Computed values

- cubic Ba1 F8 Sr3 in Pm-3m: DFT-r2SCAN Ba RMS displacement per axis at 298 K 0.084 Å, Sr RMS displacement per axis at 298 K 0.085 Å, F RMS displacement per axis at 298 K 0.104 Å